First-principles data

formula & symmetry & functional & cell volume per atom [A^3/atom] \\
\hline
YAuAl & Pnma & r²SCAN & 20.7 \\
Ag2HgSiSe4 & Pmn2_1, #31 & r²SCANh & 25.7 \\